* hydroxylated anatase TiO2(001) at a terminal OH coverage of 4.7 nm⁻², C atom (bonded to 2 H and 2 C; one of 2 alike) of intact adsorbed BuPO3H2, coverage 0.78 per nm²: HSE06 ΔSCF on r2SCAN+rVV10 geometries (remark: its lab check passed, but had no case like this; the real surface's full reconstruction is left out) C 1s core ionization energy (relative to the vacuum level of the surface with no adsorbate, calibrated using one experimental peak) 290.54 eV
* α-Al2O3, N_i center, net spin 0 μB at charge +3 and 1 μB at charge +2: HISS (remark: the same atoms are lower as another defect) generalised configuration coordinate offset ΔQ between the +3 and +2 charge states 4.07 amu^½ Å, maximum atomic displacement between charge states +3 and +2 0.59 Å
* gaseous AlC4H13N2 in the saturated vapor over solid Al2(C2H7N2)2(Me)4 (C2H7N2 has SMILES CN(C)[NH-]), molecular crystal, space group P-1, 1 formula unit per primitive cell, hypothetical packing copied from the Ga analogue: rev-vdW-DF2 (remark: this method missed its lab check on differences between like compounds; melting and decomposition are ignored; this method overstates metal-organics' vapor pressures, on average over tenfold; a very soft mode may overstate the entropy and pressure; this functional's sublimation energies depend on the pseudopotentials) mole fraction in the saturated vapor at a total pressure of 1 Torr 4.3e-09
* aqueous-phase scission of the indium–oxygen bond in InF2(H2O)-OIn(OH)2(H2O) (a molecular model for In2O3) by H2O2 (whose oxygen–oxygen bond stays intact), 3 further explicit waters, etchant at 1 mol/L, a path on which the metal first binds the new group: ωB97M-V/SMD//B3LYP-D4 (remark: this method missed its lab check; includes the metal's uptake of water; the metal may hold too few waters; forms with a further bridge, which can be much lower, were left out) free energy of the pre-reaction complex with respect to the isolated reactants at 25 °C -70.3 kJ/mol, G(TS1) − G(separated reactants) for In–O formation at 25 °C -45.9 kJ/mol, Gibbs free energy at 25 °C of intermediate Int1 (after the metal binds a new ligand other than water, before bond cleavage) referenced to the infinitely separated reactants -65.7 kJ/mol, second-intermediate free energy referenced to the free reactants (bond not yet broken, entering group other than water bonded to the metal, 25 °C) -66.1 kJ/mol, free energy of the product complex with respect to the isolated reactants at 25 °C -42.8 kJ/mol
* formation of [CeF3(H2O)5]⁺ from [CeF2(H2O)6]²⁺ and F⁻ in water with loss of H2O: ωB97M-V/SMD//B3LYP-D4 with 12 explicit outer waters (remark: this method missed its lab check; the method's mean absolute error on like measurements is 2.5 log units) log10 of the complex formation constant at 25 °C 5.8, standard Gibbs free energy change for the reaction at 25 °C -33.1 kJ/mol
* intermediate of the gas-phase ligand exchange Ti(N(CH3)2)2Cl2 + Al(CH3)3 → Ti(N(CH3)2)2(CH3)Cl + Al(CH3)2Cl, singlet, with both the old and the new bonds: PBE0-D3(BJ)//ωB97X-D3(BJ) (remark: not checked against measurements) enthalpy relative to the separated reactants at 298 K -28.3 kJ/mol
* ZB GaAs, substitutional vanadium impurity at the gallium site, charge -1, spin 3/2, about C3v symmetry, nucleus: Ga with 4 As at 2.42 to 2.46 Å, 3.93 Å from the atom with the most spin, mean of 3 alike: HSE (remark: rough, as it's sensitive to the k-mesh; the isotropic part lacks core polarization) gallium-69 contact hyperfine constant 10.6 MHz, axial hyperfine coupling constant b of ⁶⁹Ga (with A∥ = a + 2b) 0.32 MHz
* gas-phase dissociative electron attachment e⁻ + Co(C2Me2)(CO)2(NO) → Co(C2Me2)(CO)(NO)⁻ + CO, C2Me2: 2-butyne: PBE0-D3(BJ)//ωB97X-D3(BJ) (remark: not checked against measurements; the double hybrid and the other functionals disagree) thermodynamic threshold (T = 0 K) 0.02 eV
* Ga interstitial near the amorphous Al2O3/amorphous InGaZn4O7 interface, 4.7 Å into the amorphous Al2O3 from interface 1, bonded to 5 O at charge +3, bonded to 1 Al + 2 O at charge +1: HISS (remark: one site in one model; a metastable level in HSE06; not converged with the cell's size; the same calculation in HSE06 missed its lab check) ε(+2/+1) − E_VBM, a-InGaZn4O7 2.75 eV
* amorphous In-Ga-Zn oxide (In:Ga:Zn = 2:1:3), Zn atom (bonded to 4 O; 3.23 Å from the defect) at interstitial H (charge -1; as a hydroxyl; nearest metals Ga at 2.3 Å, In at 2.7 Å, Zn at 2.7 Å, In at 2.9 Å and In at 3.0 Å): LAK on r2SCAN geometries (remark: such values missed their lab check; a learned potential made the glass; the structure isn't a minimum in HSE06; it may ionize in a larger cell; metals trap two of the electrons, and in HSE06 such forms are almost never as stable as charge +1; the sign means little, as η is near 1) nuclear quadrupole coupling constant C_Q of ⁶⁷Zn 12.6 MHz
* wurtzite AlN with Si on 4.17% of the cation sites and C on 4.17% of the anion sites, stress-free, one quasi-random Al46Si2C2N46 cell, lowest unconstrained path found for polarization reversal in 48 formula units: r2SCAN+rVV10 transition-state cell volume normalized per cation site 21.13 Å3, saddle-point c/a ratio 1.613, computed band gap (at the transition state) 4.04 eV
* amorphous SiO2 terminated with 2.1 OSiMe3 and 2.1 OH per nm², surface Si atom (bonded to O and 2 C, and to C of the adsorbate; 1.1 Å below the adsorbate-free surface's top heavy atom) beside reacted 3-hexyne (turned into C7H13 (with CH3 from the slab, on Si)), coverage 0.69 per nm²: r2SCAN ΔSCF on r2SCAN+rVV10 geometries (remark: its lab check passed, but had no case like this; one small patch, and a learned potential made the glass; the surface is metastable, as it has a lower form; other products may be lower) Si 2p3/2 core ionization energy (relative to the vacuum level of the surface with no adsorbate, calibrated using one experimental peak) 105.56 eV, Si 2p3/2 core-level shift with respect to the substrate line -2.82 eV, initial-state part of BE(Si 2p3/2) − BE(substrate Si 2p3/2) -2.31 eV, final-state relaxation term in BE(Si 2p3/2) − BE(substrate Si 2p3/2) -0.51 eV
* aqueous half-reaction [VO2F2]⁻ + H2O + e⁻ ⇌ [VOF2(OH)2]²⁻: ωB97M-V/C-PCM//B3LYP-D4 with no outer waters and a literature proton hydration energy (remark: the same calculation in ωB97M-V/SMD missed its lab check) standard reduction potential vs. SHE -0.19 V
* amorphous gallium-zinc oxide (5:1 Ga:Zn), O atom (bonded to 3 Ga; 2.95 Å from the defect) at interstitial H (charge +1; as a hydroxyl; nearest metals Ga at 2.4 Å, Ga at 2.5 Å, Ga at 2.9 Å, Ga at 3.0 Å and Ga at 3.0 Å): r²SCAN (remark: not checked against measurements; a learned potential made the glass; without the cell's charged background, about 0.2 eV higher per unit of positive charge; with the core hole its sign may differ) initial-state ΔBE(O 1s) vs. the O mean in the defect-free film 0.29 eV, O 1s binding energy shift in the initial-state approximation, relative to the same atom without the defect 0.22 eV
* dimerized (100) surface of Si0.5Ge0.5 with (2×1) periodicity and one chlorine atom adsorbed on each dimer atom, F atom (bonded to Si of the surface) of reacted XeF2 (split into Xe (with no bond to the surface), F (on Ge and Si) and F (on Si)), coverage 0.82 per nm²: PBEsol ΔSCF on r2SCAN+rVV10 geometries (remark: its lab check passed, but had no case like this; one random arrangement of the alloy; other products may be lower) F 1s core ionization energy (relative to the vacuum level of the surface with no adsorbate, calibrated using one experimental peak) 690.64 eV
* monoclinic HfO2 (space group P21/c), Ca on Hf's site next to Ta on Hf's site, charge 0, spin 1/2, about C1 symmetry, nucleus: Hf with 7 O at 2.04 to 2.26 Å, 3.98 Å from the atom with the most spin: r2SCAN on HSE06 geometries (remark: this charge is never the stable one) net unpaired spin inside the atomic Voronoi polyhedron 0.006 electrons
* tetragonal (P42/nmc) ZrO2 with Eu on 6.25% of the cation sites and compensating vacancies on 1.56% of the O sites, stress-free, one quasi-random Zr30Eu2O63 cell: r²SCAN (remark: the same calculation in r2SCAN+rVV10 missed its lab check) average clamped static dielectric constant 48.1, smallest principal value of ε_r^S (static) 21.1, ε_2^S (static, ε_1^S ≤ ε_2^S ≤ ε_3^S, principal values) 60.3, largest principal static relative permittivity ε^S 62.9
* gas-phase reaction TaBr5 + PH3 → Ta(PH2)Br4 + HBr: r2SCAN-D4//ωB97X-D3(BJ) (remark: the same calculation in ωB97M-V missed its lab check on activation energies) activation enthalpy at 298 K relative to the separated reactants on the singlet surface 79.3 kJ/mol
* anatase TiO2 supercell of 16 formula units with 1 Ti replaced by Nd and 1 H added interstitially, lowest arrangement found, stress-free, space group Pm, the ideal anatase cell's axes a ≤ b, single domain at 0 K and fixed strain: GGA-PBEsol (remark: the same calculation in r2SCAN+rVV10 missed its lab check) average static dielectric constant 45.2, static k-value in the a direction 50.6, total (electronic + ionic) dielectric constant along b 57.8, total (ionic + electronic) dielectric constant in the c direction 27.4
* diamond cubic Si (space group Fd-3m), S_Si-Ni_i complex, charge +1, spin 1/2, about C1 symmetry, nucleus: S with 1 Ni at 2.22 Å and 3 Si at 2.29 to 2.49 Å, part of the defect, 2.22 Å from the atom with the most spin: PBEsol on HSE06 geometries C_Q(³³S) 18.0 MHz, net unpaired spin inside the atomic Voronoi polyhedron 0.059 electrons
* amorphous In-Ga oxide (In:Ga = 1:1), O atom (bonded to 3 Ga; 2.65 Å from the defect) at interstitial H (charge -1; as a hydroxyl; nearest metals Ga at 2.4 Å, In at 2.7 Å, In at 2.8 Å, Ga at 3.0 Å and Ga at 3.1 Å): LAK on r2SCAN geometries (remark: such values missed their lab check; a learned potential made the glass; it may ionize in a larger cell; metals trap two of the electrons, and in HSE06 such forms are almost never as stable as charge +1) ¹⁷O quadrupole coupling C_Q (eQV_zz/h) 4.51 MHz
* monoclinic ZrO2 (space group P21/c), La on Zr's site next to Si on Zr's site, charge 0, spin 1/2, about C1 symmetry, nucleus: Zr with 7 O at 2.03 to 2.24 Å, 2.22 Å from the atom with the most spin: r2SCAN on HSE06 geometries (remark: a lower, rearranged state exists; the isotropic part is numerically unsure by about 3 MHz; the isotropic part lacks core polarization; in a test radical the isotropic part was over 25% off the all-electron value) isotropic hyperfine parameter a for zirconium-91 7.54 MHz
* ScAl (space group Pm-3m), migration of the helium interstitial, at the highest saddle for diffusion in three dimensions, He next to 1 Sc and 1 Al: r²SCAN He Bader charge -0.17 e, Bader atomic volume of helium 5.2 Å3
* AlSb (F-43m) at a substitutional Mg doping level of 5.4×10²⁰ cm⁻³ (Al-site dopant fraction x = 3.12%), periodic array of neutral dopants, at the undoped r2SCAN+rVV10 lattice: r²SCAN (remark: the same calculation in HSE06 missed its lab check) SOC correction to m*_opt for the undoped host with rigid bands filled to the same hole density 23 %
* zinc-blende BP (space group F-43m), interstitial Pd: DD-RSH-CAM (remark: a lower state may be missing; a further charge may be stable; this method missed its lab check) most positive stable charge state 1 e, lower end of the stable charge-state range 0.00 e
* cubic GaP, Ga_i center, net spin 1 μB at charge +2 and 0 μB at charge +1, in a metastable form at charge +1: DD-r2SCAN (remark: such barriers missed their lab check, and real ones can be far lower) classical hole capture barrier at charge +1 from the configuration coordinate diagram 0.57 eV, E_b (Marcus), hole capture, q = +1 0.67 eV
* CuCl2 (bulk) (space group C2/m), etch reaction CuCl2(s) + Hacnac(g) → CuCl(acnac)(g) + HCl(g) (acnac = 4-iminopent-2-en-2-olate): RPBE//r2SCAN+rVV10 (remark: only r2SCAN+rVV10 has a lab check's verdict) energy of the overall reaction per atom removed 0.35 eV
* Si-Si bond cleavage in Si(SiH3)(OH)2-SiH3 (a cluster model of silicon) by HF2⁻ in aqueous solution, 4 further explicit waters, etchant at 1 mol/L, associative path: PBE0-D3(BJ)/SMD//B3LYP-D4 (remark: this method missed its lab check) free energy of the pre-reaction complex with respect to the isolated reactants at 25 °C 3.9 kJ/mol, Gibbs energy of activation for TS1 measured from the separated reactants (Si-F formation and H transfer, 25 °C) 44.6 kJ/mol, free energy of intermediate 1 (adduct) at 25 °C with respect to the separated reactants 30.3 kJ/mol, Gibbs energy ΔG at 25 °C of transition state 2 (2 hydrogen transfers) referenced to infinitely separated reactants 39.7 kJ/mol, free energy of intermediate 2 (an adduct) with respect to the isolated reactants at 25 °C 35.4 kJ/mol, Gibbs free energy of TS3 relative to separated reactants (Si–Si cleavage, 25 °C) 48.3 kJ/mol
* Pca2_1 Hf0.5Zr0.5O2 (100) slab in vacuum (6 cation layers), polar axis c, Hf and Zr in alternate planes, 1×2 cell, bare, doped with 2 Sm for Hf and 1 O vacancy per 51 Å² cell, dopants in the second cation layer at the face with the lower vacuum level before doping: one-shot HSE06 on r2SCAN+rVV10 orbitals and geometries (remark: not checked against measurements) energy of solution of Sm from cubic bixbyite Sm2O3, releasing monoclinic HfO2 0.620 eV per Sm
* oxidation of the silicon model compound Si(SiH3)F2–H at the Si–H bond with ClO⁻ in water, 3 further explicit waters, etchant at 1 mol/L, multistep oxidation: DLPNO-CCSD(T)/CBS//B3LYP-D4 plus ωB97M-V/SMD solvation (remark: this method missed its lab check) free energy of the pre-reaction complex with respect to the isolated reactants at 25 °C 34.0 kJ/mol, ΔG_IM relative to the sum of the isolated reactants (adduct intermediate, T = 25 °C) -11.0 kJ/mol, relative Gibbs free energy of transition state 2 vs. separated reactants, H–O bond forming, Si–H and O–Cl bonds breaking, at 25 °C 34.9 kJ/mol, free energy of the product complex with respect to the isolated reactants at 25 °C -420.4 kJ/mol
* NH2/NH-terminated β-Si3N4(0001) (6.0 NH2 nm⁻², 6.0 NH nm⁻²), band of the wag of NH2 bonded to Hf and N (mixed with the N-N stretch of NH2 bonded to Hf and N; one mode per cell) at the reacting site after the step N-HfCl3* + N2H4 → N-HfCl2(NHNH2)* + HCl (earlier: HfCl4 binds at N-H and loses Cl as HCl), 1.5 nm² cell: r2SCAN+rVV10 (remark: not checked against measurements; the product may have lower forms) I_IR per cell (E ⊥ surface) 15 km/mol
* bare Ir(111), surface Ir atom (bonded to 9 Ir, and to Al of the adsorbate; level with the adsorbate-free surface's top heavy atom; one of 2 alike) beside the adsorbed product of the step AlMe2(OiPr) → AlMe(OiPr)* + Me*, coverage 0.98 per nm²: RPBE ΔSCF on r2SCAN+rVV10 geometries (remark: its lab check passed, but had no case like this; the product may have lower forms) Ir 4f7/2 binding energy (referenced to the Fermi level, calibrated to one measured line) 60.26 eV, Ir 4f7/2 core-level shift with respect to the substrate line -0.55 eV